The reaction 1/2 O2(g) → O(surface) on clean Rh(111) surface after uptake of 24.1 O atoms/nm² (0.75 nm² surface cell) was studied in rev-vdW-DF2//r2SCAN+rVV10 (remark: r2SCAN+rVV10 missed its lab check; a rebuilt layer, which a real surface needn't reach; r2SCAN+rVV10's magnetism here may be an artefact), where its average reaction energy from zero to this coverage equals -1.30 eV and its mean ΔE_rxn from 16.1 nm⁻² up to this coverage equals -1.22 eV.
Within rev-vdW-DF2//r2SCAN+rVV10, the reaction 1/2 I2(g) → I(surface) on I-adsorbed Ge(100) (θ = 4.7 I/nm², clean starting surface: p(2×2), buckled dimers) (1.28 nm² surface cell) (remark: r2SCAN+rVV10 missed its lab check on metals) is found to have an average reaction energy from zero to this coverage of -1.42 eV and a mean ΔE_rxn from 3.1 nm⁻² up to this coverage of -1.32 eV.
Within HSE06//r2SCAN+rVV10, the reaction 1/2 F2(g) → F(surface) on initially clean Si(111)-(2×2) adatom–rest-atom surface after adsorption of 5.2 F atoms per nm² (1.53 nm² surface cell) (remark: r2SCAN+rVV10 missed its lab check on metals; a rebuilt layer, which a real surface needn't reach) is found to have an average reaction energy from zero to this coverage of -4.73 eV and a mean ΔE_rxn from 3.9 nm⁻² up to this coverage of -4.47 eV.
Within rev-vdW-DF2//r2SCAN+rVV10, the reaction N(surface) + 3 HF(g) → 3 F(surface) + NH3(g) on initially bare GaN(10-10), after replacing 4.1 N per nm² by 3 F each (0.99 nm² cell) (remark: not checked against measurements) is found to have an average reaction energy from zero to this coverage of -3.16 eV and a mean ΔE_rxn from 3.0 nm⁻² up to this coverage of -2.72 eV.
Within RPBE//r2SCAN+rVV10, the reaction HF(g) → HF(surface, split or whole) on reconstructed SiO2 (α-cristobalite) (101) with NH2, after adsorbing 0.6 HF per nm² (1.63 nm² surface cell) (remark: not checked against measurements; the surface is metastable, as it has a lower form) is found to have an average reaction energy from zero to this coverage of -1.04 eV.